Simulation summary

Crystal & Space group & System & Theory & Remark & E_surf [J m-2] & expt. \\
\hline
ordered In₀.₂Al₀.₈Sb & Imm2 & (100) face, 4.5-Å-thick slab & vdW-DF-cx & doubtful: it includes the strain energy of another functional's geometry & 0.60 & - \\
CSi & P6₃/mmc & (112̄0) face, 7.1-Å-thick slab & PBE & doubtful: it includes the strain energy of another functional's geometry & 2.79 & CSi (hexagonal, P63mc): mean surface energy 3 J/m² \\
As₂LaRh₂ & P4/nmm & (100) face, 8.7-Å-thick slab & PBE & - & 0.92 & - \\
Si₄TiV & P2₁/m & (010) face, 7.1-Å-thick slab & PET-OMat-S (machine-learned potential) & - & 1.57 & - \\
Zr3Al & P63/mmc & (0001) surface, 10.0 Å film & WC & doubtful: it includes the strain energy of another functional's geometry & 1.84 & - \\
wurtzite AsIn & - & (101̄0) face, 11.3-Å-thick slab & PBE & - & 0.38 & AsIn (F-43m): surface energy 0.43 J/m² (single crystal, (110) face, indentation) \\
GeSiW & I4mm & (100) face, 8.1-Å-thick slab & PBE & doubtful: it includes the strain energy of another functional's geometry & 2.22 & - \\
CoP₂ & P2₁/c & (010) face, 11.1-Å-thick slab & r2SCAN+rVV10 & - & 2.06 & - \\
antifluorite GeMg₂ & - & (111) face, 11.0-Å-thick slab & rSCAN & doubtful: it includes the strain energy of another functional's geometry & 0.63 & - \\
CCdSiTe & P3m1 & (112̄0) face, 3.9-Å-thick slab & PBE & doubtful: it includes the strain energy of another functional's geometry & 0.35 & - \\
SrCdGeTe4 & P-42m & (100) surface, 12.6 Å film & PBE & - & 0.13 & - \\
AlInO₄Zn & R3m & (112̄0) face, 8.2-Å-thick slab & WC & doubtful: it includes the strain energy of another functional's geometry & 1.36 & - \\
ordered In₀.₅Al₀.₅Bi & R3̄m & (112̄0) face, 8.5-Å-thick slab & rev-vdW-DF2 & doubtful: it includes the strain energy of another functional's geometry & 0.49 & - \\
BaSr4O5 & Immm & (010) surface, 5.2 Å film & PBE & doubtful: it includes the strain energy of another functional's geometry & 0.37 & - \\
thortveitite-type In₂O₇Si₂ & - & (110) face, 15.7-Å-thick slab & rSCAN & doubtful: it includes the strain energy of another functional's geometry & 1.07 & - \\
GdKO₂ & R3̄m & (112̄0) face, 5.2-Å-thick slab & PET-OMat-S (machine-learned potential) & - & 1.06 & - \\
CNV₂ & P4/mmm & (110) face, 10.3-Å-thick slab & r2SCAN & doubtful: it includes the strain energy of another functional's geometry & 1.24 & - \\
NiAs-type AuSn & - & (101̄0) face, 7.5-Å-thick slab & PBE & - & 0.67 & - \\
B11 ZrAg & P4/nmm & (001) surface, 13.1 Å film & EAM (force field) & - & 2.21 & - \\
GaAl3Sb4 & R3m & (11-20) surface, 8.8 Å film & PBE & - & 0.50 & - \\
wurtzite AlN & - & (112̄0) face, 7.8-Å-thick slab & PBE & doubtful: it includes the strain energy of another functional's geometry & 2.47 & - \\
MoRu & Pm3̄m & (110) face, 6.6-Å-thick slab & PBE & - & 2.04 & - \\
CrTiHfN3 & Imm2 & (010) surface, 8.6 Å film & r2SCAN+rVV10 & doubtful: it includes the strain energy of another functional's geometry & 1.59 & - \\
InGaAl2N4 & Cm & (010) surface, 8.1 Å film & PBE & - & 1.64 & - \\